Relaxed structures from a DFT study of Ga on Al's site near the interface of amorphous Al2O3 on amorphous In3GaZn2O8

They can include metastable forms and reference structures, such as a clean host or a free molecule. Learned potentials proposed many of the starting structures, and made any amorphous part.

A periodic cell (Al103Ga21In60O316Zn40), relaxed in HSE06:
540
Lattice="11 11 0 -11 11 0 0 0 26.1985" pbc="T T T"
O -3.465 9.455 0.245
O 0.324 10.059 0.214
O 0.312 21.048 0.217
O 7.526 9.458 0.288
In -2.736 3.518 0.389
O 5.426 7.137 0.406
In -2.782 14.528 0.388
O -5.466 7.17 0.62
In 2.561 3.729 0.651
In 2.576 14.754 0.669
Zn -4.081 11.212 0.785
Zn 6.907 11.236 0.805
Zn -7.409 11.325 0.767
Zn 3.6 11.341 0.768
O -1.772 5.17 1.044
O -1.797 16.182 0.994
Ga -5.296 16.295 0.995
Ga -5.26 5.289 1.061
In 3.421 7.453 1.133
In -1.626 9.082 1.095
O -4.992 14.218 1.103
In 3.463 18.456 1.096
O 1.307 18.699 1.135
In -1.612 20.093 1.086
O 1.282 7.713 1.157
O 5.988 14.215 1.162
O 3.845 5.21 1.41
In 0.089 5.999 1.431
O 3.865 16.221 1.428
In 0.078 17.006 1.411
Zn 0.057 2.399 1.631
Zn 0.049 13.394 1.61
O -1.813 2.254 1.718
O -7.732 9.663 1.749
O 3.264 9.669 1.75
O -1.825 13.264 1.691
O -7.695 13.025 1.91
O 3.294 13.033 1.923
Zn -9.667 9.696 1.957
Zn 1.325 9.729 1.958
O 1.048 3.963 2.279
O 1.031 14.963 2.268
O -1.535 7.48 2.416
O -5.135 11.13 2.417
O 5.848 11.135 2.436
O -1.536 18.479 2.395
O -2.139 10.496 2.584
O 8.864 10.495 2.59
O -10.125 11.784 2.582
O 0.86 11.785 2.582
Zn -2.538 5.719 2.747
In -5.622 13.128 2.743
O -4.495 16.727 2.681
Zn -2.553 16.727 2.71
O -4.477 5.673 2.771
In 5.353 13.134 2.786
O -7.096 7.264 3.152
O 3.933 7.257 3.155
Zn 4.135 5.156 3.413
Zn 4.136 16.183 3.434
Zn -2.122 2.704 3.55
Ga -0.677 11.073 3.525
Ga 10.335 11.079 3.512
Ga -8.637 12.532 3.482
Ga 2.343 12.534 3.482
Zn -2.12 13.706 3.529
O 0.585 6.491 3.619
In -6.748 9.427 3.589
O 0.254 9.434 3.646
In 4.26 9.454 3.584
O 0.566 17.489 3.602
O 0.251 20.427 3.637
O -3.832 12.955 3.939
O -1.551 4.487 4.038
O 7.161 12.959 3.957
O -1.574 15.499 4.003
Ga -0.785 7.724 4.12
O -6.243 14.493 4.145
Ga -0.801 18.72 4.109
O -4.866 8.933 4.197
O 6.138 8.934 4.179
In -3.744 10.7 4.153
In 7.262 10.702 4.161
O 4.735 14.511 4.195
In 0.659 4.423 4.317
Zn 2.332 7.087 4.314
O -7.472 11.332 4.292
O 3.518 11.344 4.298
In 0.646 15.427 4.308
Zn 2.306 18.091 4.296
O -0.959 1.47 4.622
In -4.557 6.908 4.598
In 6.421 6.909 4.573
O -0.963 12.484 4.613
O 2.688 5.251 4.832
O 2.663 16.26 4.837
O 1.78 2.57 4.891
O 1.77 13.576 4.888
O -2.45 7.14 5.006
O -2.469 18.139 4.987
O -8.07 8.687 5.234
O 2.948 8.693 5.23
Zn 1.191 9.483 5.396
Zn 1.174 20.475 5.397
O -2.172 10.176 5.588
O 8.82 10.168 5.602
In -4.696 13.881 5.603
In 6.316 13.884 5.627
O -4.129 4.995 5.69
O -4.155 15.999 5.654
O -0.155 8.094 5.899
O -0.172 19.086 5.888
Zn -6.669 11.512 6.046
O -4.647 11.501 5.992
O 6.347 11.487 5.997
In -2.05 15.98 6.043
In -2.026 4.967 6.072
Zn 4.328 11.506 6.053
In 3.122 14.877 6.22
In 3.095 3.894 6.255
O 0.133 4.855 6.292
O -5.836 6.933 6.265
O 5.167 6.943 6.262
O 0.093 15.857 6.272
Zn 1.164 1.585 6.532
In 9.163 12.04 6.496
In -1.852 12.053 6.483
Zn 1.161 12.593 6.532
O -6.489 13.403 6.601
O 4.521 13.388 6.616
O -2.897 13.954 6.744
O -2.883 2.94 6.757
In -2.109 8.406 6.836
In -2.125 19.401 6.834
O -9.853 10.651 6.878
O 1.167 10.657 6.877
Zn 0.378 6.574 7.077
In -7.115 8.247 7.119
In 3.894 8.255 7.128
Zn 0.364 17.568 7.066
Zn -5.139 5.468 7.316
Zn -5.144 16.469 7.301
O -0.401 2.047 7.493
O -0.408 13.043 7.489
O -1.644 6.407 7.643
O -6.677 10.279 7.591
O 4.32 10.283 7.605
O -1.667 17.409 7.631
O 2.126 2.808 7.77
O 2.125 13.825 7.754
O 1.791 7.762 7.865
O 1.777 18.754 7.864
O -3.817 8.735 7.959
O 7.176 8.737 7.973
In -4.555 10.751 7.997
In 6.445 10.754 8.006
O 4.162 4.714 8.076
O 4.171 15.707 8.078
Ga 0.935 9.468 8.229
Ga 0.928 20.462 8.233
O -2.636 11.554 8.398
O 8.368 11.551 8.408
In -6.989 13.521 8.703
In 4.004 13.526 8.703
O -0.815 9.135 8.786
In -3.223 13.773 8.846
O -0.82 20.131 8.793
O -4.175 4.815 8.92
O -5.04 12.709 8.926
O 5.959 12.71 8.931
In 7.782 13.77 8.857
O -4.187 15.819 8.907
In 0.367 2.995 9.124
In 0.361 13.998 9.114
O -6.623 8.013 9.209
O 4.38 8.017 9.219
Zn -2.373 16.588 9.246
Zn -2.362 5.585 9.255
O -1.564 3.831 9.721
O -1.573 14.834 9.714
Zn 2.257 7.513 9.821
O -9.166 9.631 9.838
O 1.833 9.634 9.84
In -7.028 10.076 9.849
Zn 2.252 18.505 9.816
In -4.445 8.133 9.855
In 6.553 8.138 9.871
In 3.969 10.085 9.861
In 4.795 5.217 10.04
O -7.698 12.031 9.967
O 3.288 12.041 9.971
In 4.797 16.21 10.043
O -4.917 10.159 10.164
O 6.079 10.165 10.178
In -1.737 11.091 10.194
In 9.271 11.087 10.2
O -0.101 1.284 10.332
Ga -0.866 8.06 10.341
O -0.111 12.291 10.327
Ga -0.869 19.054 10.346
O 1.795 3.778 10.398
O -2.511 7.196 10.402
O 1.787 14.767 10.396
O -2.513 18.189 10.408
O 0.504 6.915 10.629
O 0.504 17.911 10.634
Zn -9.442 11.438 10.668
Zn 1.541 11.434 10.665
O -6.407 14.264 10.707
O 4.591 14.26 10.709
Zn -5.054 12.645 10.927
Zn 5.95 12.649 10.929
O -3.036 12.68 10.889
O 7.971 12.678 10.894
O 3.188 6.325 11.049
O 3.188 17.32 11.046
O -5.013 6.51 11.126
O 5.987 6.507 11.134
O -1.173 9.518 11.52
O -1.177 20.513 11.524
Ga -8.032 13.842 11.582
Ga 2.961 13.82 11.573
In -1.797 2.975 11.896
In 1.393 5.345 11.853
In -1.803 13.974 11.893
In 1.392 16.335 11.851
O -7.281 9.53 12.012
O 3.719 9.529 12.019
Zn -3.16 6.422 12.153
Zn -3.161 17.415 12.161
In -6.533 7.477 12.288
In 4.467 7.476 12.298
O 2.099 12.347 12.305
O -8.891 12.367 12.305
O -0.158 3.989 12.437
O -0.176 15.001 12.437
O -3.052 4.559 12.619
O -3.06 15.553 12.634
O -4.789 8.537 12.727
O 6.212 8.539 12.728
O -5.652 12.217 12.693
O 5.347 12.222 12.691
Zn -5.491 10.327 12.802
Zn 5.516 10.332 12.797
O 2.892 15.147 12.844
O 2.901 4.165 12.854
O -0.962 1.422 13.318
Ga -1.085 8.973 13.307
O -0.972 12.412 13.309
Ga -1.093 19.975 13.31
O -2.317 7.595 13.504
O -2.32 18.592 13.513
Ga 0.858 1.468 13.61
Ga 0.848 12.446 13.608
O 0.619 8.397 13.742
In -8.541 9.445 13.659
In 2.465 9.447 13.672
O 0.612 19.398 13.746
O 0.858 5.696 13.988
O 3.408 7.522 14.02
O 0.858 16.688 13.995
O 3.398 18.526 14.005
Al -0.044 4.229 14.161
Ga -5.103 13.033 14.215
Ga 5.91 13.04 14.208
O 5.681 14.883 14.246
Al -0.046 15.222 14.163
Al -3.482 4.218 14.295
O -5.334 14.876 14.268
Al -3.497 15.207 14.305
Zn 3.836 4.485 14.408
Zn 3.846 15.46 14.386
O -3.294 13.409 14.456
O 7.717 13.419 14.452
In -3.883 8.511 14.599
In 7.113 8.518 14.602
O -9.631 10.974 14.561
O 1.359 10.963 14.575
O -4.654 10.457 14.683
O 6.37 10.475 14.671
O 0.954 13.895 14.732
O 0.954 2.909 14.752
O -1.577 9.939 14.828
O 9.421 9.947 14.827
O -1.551 4.495 15.048
Al 0.744 7.099 14.952
Al 0.734 18.097 14.95
O -1.547 15.477 15.072
In -1.854 12.082 15.212
In 9.155 12.096 15.219
O -3.722 5.695 15.369
O -3.721 16.685 15.379
O -7.943 9.377 15.725
O 3.062 9.379 15.732
O 4.051 5.776 15.944
O -0.8 7.259 15.858
Al -7.37 7.626 15.852
Al 3.634 7.634 15.874
O -5.384 7.677 15.949
O -5.75 12.571 15.941
O 5.26 12.581 15.931
O 4.047 16.769 15.909
O -0.806 18.261 15.864
Al -2.03 5.971 15.959
O 5.621 7.676 15.956
Al -2.03 16.967 15.963
O 1.918 6.88 16.214
O 1.913 17.873 16.209
O 3.015 3.546 16.314
Al -1.234 8.965 16.308
Al -9.173 10.537 16.266
Al 1.827 10.529 16.288
Al -4.852 11.06 16.301
Al 6.165 11.077 16.291
O 3.022 14.529 16.281
Al -1.244 19.971 16.304
Al -5.238 5.852 16.401
Al 5.77 5.859 16.421
Al 1.233 2.666 16.517
Al 1.235 13.645 16.493
O -2.925 8.473 16.619
O 8.069 8.485 16.62
O -0.604 2.09 16.689
Al 2.387 5.219 16.75
O -0.599 13.062 16.667
Al 2.379 16.192 16.698
O -3.169 11.395 16.785
O 7.841 11.426 16.79
O 0.288 9.712 16.947
O -8.946 12.156 16.883
O 2.062 12.154 16.883
O 0.283 20.732 16.925
Al -6.453 13.874 16.967
Al 4.544 13.865 16.967
O 0.656 15.319 17.023
O 0.664 4.337 17.072
O -5.259 15.183 17.241
O 5.734 15.184 17.234
Al -1.221 3.599 17.405
O -5.509 9.845 17.397
O 5.502 9.86 17.365
Al -1.211 14.589 17.354
O -2.105 5.181 17.542
Al -4.467 8.274 17.488
Al 6.522 8.298 17.491
O -2.098 16.172 17.544
O -2.945 13.884 17.772
O 8.048 13.909 17.831
O -7.165 7.751 17.86
O 3.862 7.777 17.9
O -4.382 6.414 17.965
O -4.37 17.412 17.978
Al -3.734 4.476 18.117
Al -3.714 15.449 18.103
O -8.419 10.269 18.207
O 2.571 10.274 18.202
Al -6.929 9.405 18.33
Al 4.092 9.453 18.341
Al -3.084 12.241 18.329
Al 7.905 12.255 18.348
O 2.537 16.311 18.45
O 2.548 5.348 18.503
O -6.797 13.041 18.46
O 4.194 13.031 18.46
Al 0.847 9.622 18.689
Al -8.462 12.147 18.709
Al 2.533 12.151 18.726
Al 0.82 20.632 18.659
O 1.425 2.588 18.818
O 1.425 13.592 18.805
Al 2.686 17.971 18.946
Al 2.771 6.997 19.049
Al 1.096 4.395 19.094
Al 1.092 15.382 19.073
O -0.804 3.514 19.196
O 1.354 8.013 19.22
O -4.194 8.555 19.24
O 6.808 8.578 19.241
O -4.534 11.627 19.155
O 6.46 11.661 19.164
O -0.799 14.506 19.155
O 1.311 19.017 19.155
O -0.837 9.105 19.287
O -0.865 20.106 19.26
O -1.682 11.903 19.354
O 9.325 11.902 19.352
O 0.031 16.77 19.436
Al -0.124 1.868 19.532
O 0.028 5.774 19.475
Al -0.122 12.87 19.523
O -10.224 11.217 19.55
O 0.768 11.23 19.552
Al -3.797 6.828 19.692
Al -3.797 17.876 19.671
O -3.509 4.783 19.872
Al -0.338 7.459 19.929
O -3.462 15.661 19.858
Al -1.575 16.043 19.925
Al -0.354 18.452 19.896
Al -1.579 5.067 19.967
O -2.088 6.838 20.044
Al -5.933 12.55 19.964
Al 5.052 12.572 19.982
O -2.094 17.812 20.014
O -6.496 9.377 20.125
O 4.526 9.594 20.061
Al 9.449 10.369 20.243
Al -4.642 10.01 20.271
Al 6.315 10.027 20.289
Al -1.53 10.376 20.253
O -7.662 11.897 20.392
O 3.303 11.964 20.444
O 3.401 17.802 20.547
O 3.456 6.759 20.662
O 1.797 4.302 20.92
O 6.02 6.309 20.87
O -5.096 6.427 20.861
O 1.812 15.34 20.905
O -3.048 10.228 21.048
O 7.939 10.244 21.045
O -5.098 13.822 20.983
O 5.881 13.91 20.954
O 0.404 1.895 21.278
Al -6.205 7.796 21.281
O 0.411 12.934 21.268
Al -4.761 15.577 21.276
Al 6.111 15.688 21.322
Al -10.08 11.186 21.435
O -5.455 11.371 21.371
O 5.579 11.456 21.412
O 2.024 9.854 21.519
Al -7.226 10.502 21.466
Al 3.751 10.496 21.451
Al 0.926 11.225 21.453
O -1.186 4.654 21.647
O -8.942 9.841 21.553
O -1.171 15.652 21.611
Al 2.914 16.522 21.646
O 0.128 18.446 21.61
Al 2.89 5.462 21.689
O 0.113 7.455 21.65
O -0.623 10.446 21.741
O 10.38 10.404 21.722
Ga 4.921 7.5 21.767
O -4.864 8.812 21.95
O 6.156 8.867 21.983
Al 1.317 3.09 22.1
Al 1.341 14.122 22.085
O 4.332 15.613 22.229
O 4.31 4.559 22.276
Al -4.496 12.656 22.313
Al 6.478 12.779 22.276
Al 1.656 8.189 22.399
Al 1.671 19.161 22.387
Al 0.076 5.777 22.535
Al 0.079 16.775 22.503
O -7.407 8.27 22.58
Al -3.477 9.591 22.633
Al 7.56 9.642 22.646
O 3.502 8.412 22.681
O -2.847 13.306 22.698
O 8.138 13.329 22.706
O -3.849 4.88 22.835
O 1.844 6.318 22.823
O -3.814 15.843 22.826
O 1.848 17.316 22.805
Al -2.203 4.126 23.001
O -8.305 13.365 23.009
O 2.718 13.459 23.036
Al -2.162 15.128 22.984
O 0.611 4.051 23.348
O -7.054 10.906 23.283
O 3.962 10.97 23.272
O 0.585 15.06 23.332
Al -0.594 10.013 23.425
O -10.049 11.383 23.442
O 0.987 11.443 23.428
Al -0.56 21.02 23.427
O -2.066 8.915 23.462
O -4.011 11.087 23.54
Al -6.911 14.328 23.502
Al 4.11 14.429 23.529
O -2.044 19.927 23.465
O 7.048 11.116 23.602
O 5.097 6.705 23.666
O -5.46 13.335 23.681
O 5.555 13.409 23.694
O -1.244 16.905 23.73
O -1.227 5.904 23.768
O 0.698 8.832 23.877
Al -8.411 11.805 23.871
Al 2.621 11.881 23.866
O 0.706 19.794 23.859
O -6.038 6.445 24.113
Al -4.494 5.767 24.244
Al -6.902 7.912 24.212
Al 8.462 12.461 24.249
Al -4.485 16.812 24.159
Al 4.081 8.028 24.275
Al -5.621 10.809 24.329
Al 5.39 10.885 24.32
Al -2.448 12.545 24.264
Al -1.805 7.397 24.41
Al -1.791 18.402 24.398
O -1.681 3.383 24.621
O -1.194 11.329 24.567
O 9.789 11.323 24.576
O -1.671 14.366 24.612
O -3.494 7.12 24.839
O -5.659 9.106 24.811
O 5.336 9.186 24.845
O -3.495 18.146 24.821
Al 0.051 3.824 24.976
Al 0.07 14.813 24.972
Al 0.517 11.58 25.347
O -7.033 14.362 25.288
O 3.985 14.408 25.313
Al 0.485 0.586 25.373
O 2.758 8.011 25.386
O 2.777 19.05 25.351
O -8.692 11.57 25.549
O 2.333 11.583 25.54
O -4.531 15.669 25.504
O -4.435 4.612 25.585
Al 0.951 8.408 25.636
O -3.569 12.804 25.626
Al -5.348 13.57 25.564
Al 5.668 13.622 25.605
Al 0.974 19.395 25.621
O 7.432 12.8 25.664
O -0.799 7.781 25.797
Al -4.504 8.21 25.816
Al 6.504 8.249 25.799
O -5.834 11.751 25.827
O 5.164 11.799 25.832
O -0.788 18.769 25.79
O 0.439 2.306 25.867
O 0.444 13.297 25.854
O 0.995 4.919 25.989
O 0.997 15.918 25.982
